DFT results

HgP$_{4}$Si$_{2}$Zn (space group No. 82) by DFT-r2SCAN => ΔH$_{f}$ -0.3 eV atom⁻¹
Pb$_{6}$S$_{2}$SeTe$_{3}$ (space group No. 8) by DFT-PBEsol (remark: doubtful) => hole eff. mass (directional harmonic avg.) 0.099 m₀
Y2Zn2Al4SiGe (space group Amm2) by DFT-PBEsol => D$_{calc}$ 4.784 g/cm3, mean NN distance 2.557 Å, length of lattice vector a 5.738 Å, b lattice parameter 5.742 Å, lattice parameter c 10.90 Å, Y-site bond length averaged over the 16 nearest neighbours 3.251 Å
Al$_{2}$CaGe$_{2}$O$_{8}$ (space group No. 147) by SCAN (remark: doubtful) => hole eff. mass (directional harmonic avg.) 5.162 m₀
AuCuLaMg (space group No. 160), lattice fixed to that of MgLaPtAu by r2SCAN+SOC => mean density of states in a window of roughly ±0.2 eV centred on E$_{F}$ 0.645 states/eV per atom, average Fermi velocity 4.794 10⁵ m/s
Ag$_{3}$KSe$_{4}$Zr (space group No. 215) by DFT-r2SCAN (remark: without LO-TO splitting) => highest optical phonon frequency at Γ 283 cm^-1
scandium monoxide (space group No. 194) by DFT-PBEsol => atomic volume 11 Å3/atom
AlGaN$_{2}$ (space group No. 115), +1.6% equibiaxial strain in (001), other strain components zero by r2SCANh => calculated direct band gap 3.752 eV
AgGaHg$_{2}$S$_{4}$ (space group No. 121), biaxial ε$_{∥}$ = +2%, (001) plane by HISS+SOC => calculated direct band gap 1.687 eV, ΔE vs. the undeformed cell 3.430 meV atom⁻¹, mean in-plane stress σ$_{∥}$ (positive = tensile) 1.160 GPa
Hg7S2Se3Te2 (space group R3m) by DFT-PBEsol => lowest ω$_{opt}$(Γ) (< 0 if imaginary) 12.84 cm^-1, orientation-averaged phonon thermal conductivity at 300 K 0.525 W/(m K), 300 K lattice thermal conductivity (LTC) transverse to the c axis 0.512 W/(m K), isotopically pure lattice thermal conductivity κ$_{pure}$ at 300 K, averaged over x, y and z 0.526 W/(m K)
GeS$_{5}$Sr$_{4}$ (space group No. 79) by r2SCAN+rVV10 => calculated electronic band gap 2.7 eV
InMgSc$_{2}$ (space group No. 47) by DFT-PBEsol => ΔH$_{f}$ -0.3 eV atom⁻¹